First-principles data

Task: estimate the r2SCAN+rVV10 result for SrPuH₂Cl₈ (C2/m, #12).
Answer: energy separation between the spin-up and spin-down valence band maxima 0.52 eV and opposite-spin CBM relative to the overall CBM 1.00 eV